DFT results

HSE06@PBE predicts that trigonal CaGaGeH (#156) has a calculated band gap of 1.0 eV.
HSE06@PBE gives the (010) surface of monoclinic LiYO2 (P21/c) (9.1 Å film) a calculated band gap of 4.4 eV.